Computed values

Q: What does r2SCAN+rVV10 give for tetragonal BaN2 (barium pernitride) [I4/mmm]?
A: The formation energy is -0.75 eV atom⁻¹.
In the lab, BaN2 (C2/c) shows a formation enthalpy of -41 kcal/mol (298 K).

Q: What does r2SCAN meta-GGA give for CsAuO [I4/mmm] (remark: without LO-TO splitting)?
A: The highest-frequency Γ mode without LO–TO splitting is 543 cm⁻¹.

Q: What does HSE06 hybrid DFT give for tetragonal K2Zn(CO3)2 [P-4]?
A: The computed minimum direct band gap is 5.45 eV.

Q: What does HSE06 hybrid DFT give for rhombohedral C3H3O3N3 [R32]?
A: The computed minimum direct band gap is 6.54 eV.

Q: What does r2SCAN meta-GGA give for tetragonal PbPoO3 [P41]?
A: The mass density is 8.94 g/cc, the ΔE vs. competing phases is 47 meV atom⁻¹ and the cohesive energy of the solid is 3.81 eV atom⁻¹.

Task: estimate the r2SCAN meta-GGA result for rhombohedral TlBO3 [R-3c].
Answer: shear modulus 45 GPa and modulus of elasticity 122 GPa

Task: estimate the r2SCAN, from the optical spectrum result for orthorhombic Ni2CdIn8 [Cmmm].
Answer: intraband plasma frequency 3.65 eV

Task: estimate the r2SCAN meta-GGA result for orthorhombic Ag2Sn [Cmcm].
Answer: mass density 9.34 g/cc, ΔE vs. competing phases 81 meV atom⁻¹, cohesive energy of the solid 2.92 eV atom⁻¹ and electronic DOS g(EF) 0.30 per eV per atom

Q: What does DFT (PBEsol) give for hexagonal SrCu2Au3 [P6/mmm]?
A: The V/N is 18.6 Å³/atom.

Task: estimate the Boltzmann equation in PBEsol result for rhombohedral ordered Mg0.8Hg0.2O [R-3m] (temperature: 300).
Answer: average lattice thermal conductivity at 300 K from the Boltzmann transport equation (PBEsol) 14.80 W/(m K), lattice thermal conductivity along the least conductive direction at 300 K (BTE, PBEsol) 6.65 W/(m K), κL,max/κL,min at 300 K from the PBEsol phonon BTE 2.84, average fractional linewidth Γ/ω at T = 300 K from the phonon BTE with PBEsol force constants 1.2 % and relative contribution of phonon coherences to the lattice thermal conductivity at 300 K (BTE, PBEsol) 3 %

Q: What does linear response in PBEsol give for cubic RhInSn [F-43m]?
A: The λ is 0.52.

Task: estimate the r2SCAN meta-GGA result for cubic KOs2O6 [Fm-3m].
Answer: logarithmic average phonon frequency ω_log in r2SCAN 44.4 meV and λep⟨(ħω)²⟩ with the r²SCAN functional 697 meV²

Q: What does r2SCAN meta-GGA give for monoclinic KPt(CN)3 [C2]?
A: The mass density is 3.31 g/cc, the ΔE vs. competing phases is 77 meV atom⁻¹ and the cohesive energy of the solid is 5.58 eV atom⁻¹.

Task: estimate the HSE06 hybrid DFT result for Sr3NbSb3O [Pnma].
Answer: computed energy band gap 1.27 eV

Q: What does r2SCAN, of the electrons alone, at long wavelengths give for rhombohedral Sc2O3 (scandium oxide) [R-3c]?
A: The n_max − n_min is 0.075 and the n is 2.096.
Experiment gives Sc2O3 (Ia-3) a refractive index of 1.994 (at 589 nm).

Q: What does r2SCAN meta-GGA give for BaSbS2I [Cmcm]?
A: The magnetic moment is 0.00 μB per atom.